Simulation summary

We ran rev-vdW-DF2 on 2L SnSe2 with antiparallel AbC-AcB stacking order (stacking read from the bottom up, capitals denote anions, perpendicular displacement field D/ε0, positive from bottom to top, ions clamped, steps taken as upper minus lower vacuum with the bare field's potential drop subtracted) (remark: not checked against measurements) and found that its electrostatic potential step at -2 V/nm is -2169.6 mV, its electrostatic potential step at -1 V/nm is -1068.8 mV, its electrostatic potential step at -0.4 V/nm is -408.7 mV, its electrostatic potential step at 0 V/nm is 31.4 mV, its electrostatic potential step at 0.4 V/nm is 471.6 mV and its electrostatic potential step at 1 V/nm is 1131.6 mV.
We ran a collision-limit estimate on ωB97M-V//PBE0-D3(BJ) on the gas-phase reaction SiH3(nBu) → SiH3 + nBu (remark: not checked against measurements) and found that its log10 of an upper bound on the high-pressure rate constant in s⁻¹ (200 °C) is -20.5, its log10 of an upper bound on the high-pressure rate constant in s⁻¹ (300 °C) is -13.6 and its log10 of an upper bound on the high-pressure rate constant in s⁻¹ (400 °C) is -8.7.
We ran transition-state theory on r²SCAN+rVV10 (no better than guessing on published processes) on the initial uptake of MoCl5 after the inhibitor pyrrole (100 Pa; a full layer wherever it stays) on bare TiN(100) versus amorphous SiO2 with 4.1 OH per nm² (precursor at 10 Pa) (remark: this method missed its lab check on sticking probabilities; first steps on ideal surfaces, not a film's selectivity; one patch of a glass that a learned potential made; the slab has a lower form; this approach missed its lab check on selectivity; uptake on SiO2 is rough) and found that its log10 of the uptake rate on TiN(100) over that on SiO2 (250 °C) is 1.0.
When the aqueous conversion of C7H5NO4 (singlet, protonated at carboxyl O ×2) to C7H5NO4 (singlet, protonated at carboxyl O and ring N) (ligand, in any protonation state: dipicolinate) is calculated with ωB97M-V/SMD//B3LYP-D4 with 12 explicit outer waters and a learned potential's vibrations (remark: not checked against measurements; unsure by about 10 kJ/mol), the standard Gibbs energy change at 25 °C is 3.0 kJ/mol.
We ran rev-vdW-DF2 on the band of the antisymmetric deformation of CH3 bonded to O (3 modes per cell) at the reacting site after the step Si-H* + Si(nPr)(OMe)3 → Si-Si(nPr)(OMe)2* + MeOH on (2×1)-reconstructed Si(100) surface with each dimer atom capped by a single H (1.2 nm² surface cell) (remark: the product may have lower forms) and found that its harmonic wavenumber (intensity-weighted mean) is 1438 cm-1.
When an ordered monolayer of the aminosilane C14H16F17NSi (O-H* + R-SiMe2(NMe2) → O-SiMe2R* + HNMe2, R = 1H,1H,2H,2H-perfluorodecyl) on α-quartz SiO2(0001) with a surface concentration of geminal silanols of 9.7 × 10¹⁴ cm⁻² (molecules packed at 1.95 per nm², 2 to a cell) is calculated with rev-vdW-DF2 (remark: this kind of calculation missed its lab check; such tilts were far too large), the mean tilt of the tails from the surface normal is 56.5 degrees.
We ran DFT-r2SCAN on a Ga atom (bonded to 4 O; 2.50 Å from the defect) at interstitial H (charge -1; as a hydroxyl; nearest metals In at 2.5 Å, Ga at 2.5 Å, Ga at 2.6 Å, Zn at 2.6 Å and In at 3.1 Å) in amorphous InGaZnO4 of low density (5.53 g/cm³) (remark: such values missed their lab check; a learned potential made the glass; metals trap two of the electrons, and in HSE06 such forms are almost never as stable as charge +1; includes a lasting rearrangement of the glass; the sign means little, as η is near 1) and found that its quadrupole coupling C_Q of ⁷¹Ga is -23.5 MHz and its field-gradient asymmetry η is 0.99.
When the gas-phase ion-pair formation e⁻ + TeHEt → TeH⁻ + C2H5⁺ + e⁻ is calculated with B2GP-PLYP-D3(BJ)//ωB97X-D3(BJ) (remark: not checked against measurements), the thermochemical threshold energy at 0 K is 8.24 eV.
We ran ωB97M-V without VV10//ωB97X-D3(BJ) on gaseous IrCp(CO)(PF3) (name: carbonyl(cyclopentadienyl)(trifluorophosphine)iridium) and found that its dipole moment is 3.69 D.
When the gas-phase ligand exchange Ga(CH3)3 + SiH2Cl2 → Ga(CH3)2Cl + SiH2ClCH3 is calculated with transition-state theory with Eckart tunneling on r²SCAN-D4//ωB97X-D3(BJ) (remark: not checked against measurements), the log10 of the rate constant in cm³ molecule⁻¹ s⁻¹ (100 °C, high-pressure limit) is -27.6, the log10 of the rate constant in cm³ molecule⁻¹ s⁻¹ (200 °C, high-pressure limit) is -24.9, the log10 of the rate constant in cm³ molecule⁻¹ s⁻¹ (300 °C, high-pressure limit) is -23.1 and the log10 of the rate constant in cm³ molecule⁻¹ s⁻¹ (400 °C, high-pressure limit) is -21.8.
When SiI adsorbed on Ni-terminated δ-Ni2Si(100) (axes b < a < c) is calculated with rev-vdW-DF2 (remark: a bond is so stretched that an adsorbate may be little more than its pieces), the net Bader charge on the adsorbate is 0.27 e, the work function change on adsorption (one adsorbate per 1.05 nm²) is -0.01 eV and the highest harmonic wavenumber of the adsorbate is 323 cm-1.
We ran HSE06 on r²SCAN geometries on an In atom (bonded to 5 O and 1 H; to 6 O without the defect; 2.09 Å from the defect) at an O vacancy holding two H (charge +2; as one H on metal and a hydroxyl; the missing O was bonded to 3 In; nearest metals In at 2.0 Å, In at 2.3 Å, In at 2.6 Å, In at 2.9 Å and In at 3.3 Å) in a-InGaZnO (In:Ga:Zn = 5:1:6) (remark: such values missed their lab check, which had only other elements; a learned potential made the glass) and found that its quadrupole coupling C_Q of ¹¹⁵In is -318 MHz.
We ran r²SCAN+rVV10 on the reaction Mo(cht)(CO)3 → Mo(cht)(CO)2* + CO (Mo(cht)(CO)3 = tricarbonyl(cycloheptatriene)molybdenum) at a full inhibitor layer of acetylacetone (enol) (bound by Hacac + OH* → C5H7O2* + H2O; 3.6 per nm²), less one molecule per cell, on amorphous Al2O3 with 7.2 OH per nm² (1.11 nm² cell) (remark: an unconfirmed saddle; one patch of a glass that a learned potential made; the slab has a lower form) and found that its reacting Mo-O distance at the transition state is 2.32 Å and its reacting Mo-C distance at the transition state is 2.85 Å.
When Li4Sr3Sb4 (space group Immm) (r²SCAN geometry, a < b < c setting) is calculated with LAK (remark: without dispersion, so weakly bound layers or chains may lie too far apart; its Fermi surface is small, so slight doping could change this greatly), the mean Fermi velocity is 3.45 ×10⁵ m/s.
When the [Mg(HPO4)(H2O)5] species in an aqueous medium (octahedral, singlet, ligand bound by 1 phosphoryl O, protonated at phosphoryl O; ligand, in any protonation state: phosphate) is calculated with ωB97M-V/SMD//B3LYP-D4 with no outer waters, the intrinsic atomic orbital charge on Mg is 1.65 e, the intrinsic atomic orbital charge on the HPO4 ligand is -1.73 e, the mean intrinsic atomic orbital charge per water ligand is 0.01 e and the intrinsic atomic orbital charge on the most positive H is 0.433 e.
We ran transition-state theory on rev-vdW-DF2//r²SCAN+rVV10 on the reaction Ru(dmbd)(CO)3 → Ru(dmbd)(CO)2* + CO* (Ru(dmbd)(CO)3 = tricarbonyl(2,3-dimethylbutadiene)ruthenium) on bare TiN(100) (1.16 nm² cell, gas at 10 Pa) (remark: this method missed its lab check on sticking probabilities; the product can fall back, so it assumes a further step that takes 1 s; with estimated vibrations) and found that its log10 of the net rate per site in s⁻¹, ignoring competing reactions (150 °C) is -5.3, its log10 of the net rate per site in s⁻¹, ignoring competing reactions (250 °C) is -7.4, its log10 of the net rate per site in s⁻¹, ignoring competing reactions (350 °C) is -8.8 and its log10 of the net rate per site in s⁻¹, ignoring competing reactions (450 °C) is -9.8.
When gaseous Si(CH2Ph)F3 (name: (benzyl)trifluorosilane) is calculated with ωB97M-V//ωB97X-D3(BJ), the C 2p share of the orbital emptied by vertical ionization is 94 % and the root-mean-square radius of the orbital emptied by vertical ionization is 2.0 Å.
When *N2H4 → *NH2NH + *H on Ir(111) predosed with fluorine to 13.6 atoms nm⁻² (supercell area of 1.03 nm²) is calculated with harmonic transition-state theory on RPBE//rev-vdW-DF2 (remark: any barrier to entering the layer is left out), the log10 of the reaction probability per collision from the gas (300 °C, if the layer doesn't block it) is 0.0.
When an O atom (of a hydroxyl; neighbours Ga at 1.93 Å (which has 4 O), In at 2.17 Å (6 O); H at 0.986 Å; 0.99 Å from the defect) at interstitial H (charge -1; as a hydroxyl; nearest metals Ga at 2.4 Å, In at 2.6 Å, Ga at 2.6 Å, In at 3.0 Å and Zn at 3.1 Å) in a-InGaZnO (In:Ga:Zn = 2:3:1) is calculated with HSE06 ΔSCF on r²SCAN geometries (remark: a learned potential made the glass; metals trap two of the electrons, and in HSE06 such forms are almost never as stable as charge +1; without the cell's charged background, about 0.2 eV higher per unit of positive charge), the core-level O 1s binding-energy shift (relative to its element's mean in the defect-free film) is 0.61 eV.
We ran CCSD(T)//ωB97X-D3(BJ) on the reaction CF3CHFCHF2(g) + e⁻ → CF3CHFCHF⁺(g) + F⁻(g) + e⁻ (parent molecule: 1,1,1,2,3,3-hexafluoropropane) (remark: not checked against measurements) and found that its thermochemical threshold energy at 0 K is 10.68 eV.
We ran ωB97M-V//ωB97X-D3(BJ) on gaseous AlMe3(py) (name: trimethyl(pyridine)aluminium) and found that its C 2p share of the orbital emptied by vertical ionization is 78 %, its Al 3p share of the orbital emptied by vertical ionization is 8 %, its H 1s share of the orbital emptied by vertical ionization is 6 %, its C 2s share of the orbital emptied by vertical ionization is 6 % and its root-mean-square radius of the orbital emptied by vertical ionization is 2.0 Å.
When an O atom (bonded to 2 Ga and 1 Zn; 2.87 Å from the defect) at an O vacancy (charge 0; the missing O was bonded to 1 Ga and 3 Zn; nearest metals Zn at 1.4 Å, Ga at 1.6 Å, Zn at 2.0 Å, Zn at 2.0 Å and Ga at 3.1 Å) in a-InGaZnO (In:Ga:Zn = 1:3:2) is calculated with DFT-r2SCAN (remark: not checked against measurements; a learned potential made the glass; with the core hole its sign may differ), the initial-state O 1s binding-energy shift (relative to its element's mean in the defect-free film) is 0.10 eV and the initial-state O 1s binding-energy shift (relative to the same atom without the defect) is 0.01 eV.
When Sc5Pt9Si7 (space group P-6) (structure optimized with r2SCAN) is calculated with DFT-r2SCAN, the mean Fermi velocity is 2.76 ×10⁵ m/s.
We ran B2GP-PLYP-D3(BJ)//ωB97X-D3(BJ) on the gas-phase ion-pair formation e⁻ + SnMe3Br → SnMe3⁺ + Br⁻ + e⁻ (remark: not checked against measurements) and found that its thermochemical threshold energy at 0 K is 6.77 eV.
When the gas-phase dissociative ionization e⁻ + GaH3(NHMe2) → GaH2(NHMe2)⁺ + H + 2 e⁻ is calculated with PBE0-D3(BJ)//ωB97X-D3(BJ) (remark: not checked against measurements), the thermochemical threshold energy at 0 K is 8.81 eV.
When a surface Co atom (bonded to 9 Co, and to N of the adsorbate; 0.4 Å above the adsorbate-free surface's top heavy atom) beside intact adsorbed SiMe3(NMe2) on clean Co(0001) surface (adsorbate coverage of 1.19 per nm²) is calculated with RPBE ΔSCF on r²SCAN+rVV10 geometries (remark: its lab check passed, but had no case like this; its calibration, in a metal, may not carry over; about the mean of a spin-split line), the core-level Co 2p3/2 binding energy (from the Fermi level, calibrated to one measured line) is 778.08 eV.
When the surface reaction TiCl4* + AlH2* → AlH2Cl* + TiCl3* on the Al-terminated γ-TiAl(110) surface is calculated with rev-vdW-DF2, the Ti-Cl distance in the transition state (breaking bond) is 3.50 Å, the Cl-Al distance in the transition state (forming bond) is 2.30 Å, the magnitude of the transition state's imaginary frequency (rigid slab) is 51 cm-1, the net Bader charge on the adsorbate in the transition state is -2.14 e and the zero-point correction to the forward barrier is -0.01 eV.
We ran rev-vdW-DF2 on Cu(acac)2 adsorbed on Al-terminated θ-CuAl2(001) precovered with 1.1 acac per nm² (1.83 nm² cell, acac: acetylacetonate) (remark: it may split as it lands) and found that its longest Cu-O bond length within the adsorbate is 2.18 Å.
When polar Pca2₁ HfO2 containing Ba on 6.25% of cation sites together with compensating O-site vacancies on 3.12% of O sites ((001) film with εxx = εyy = +2% in the film plane, one quasirandom Hf30Ba2O62 supercell, monodomain, index 1 for the long axis, index 3 for the polarization direction relative to fluorite) is calculated with DFT (LDA) (remark: not checked against measurements), the elastic constant C44 is 85 GPa, the elastic constant C55 is 71 GPa and the elastic constant C66 is 94 GPa.
When the gas-phase dissociative ionization e⁻ + GaMe2(OMe) → GaMe2⁺ + OCH3 + 2 e⁻ is calculated with r²SCAN-D4//ωB97X-D3(BJ) (remark: not checked against measurements), the thermochemical threshold energy at 0 K is 9.86 eV.
When amorphous gallium zinc oxide (1:2 Ga:Zn) with one O replaced by Cl (O site with d(O–Ga) = 1.92 Å and d(O–Zn) = 1.96, 1.99, 2.09 Å in the defect-free cell) is calculated with HSE06 (relaxed in HSE06) (remark: a learned potential made the glass; not checked against measurements; one site in one model; includes a lasting rearrangement of the glass), the transition level below conduction band (+1/-1) is -0.50 eV.
When *HCOOH → *HCOO + *H on Mo(110) predosed with oxygen to 6.2 atoms nm⁻² (supercell area of 1.12 nm²) is calculated with harmonic transition-state theory on RPBE//rev-vdW-DF2 (remark: the barrier may be too high, as the path starts above the reactants' lowest state; any barrier to entering the layer is left out), the log10 of the reaction probability per collision from the gas (300 °C, if the layer doesn't block it) is -4.3.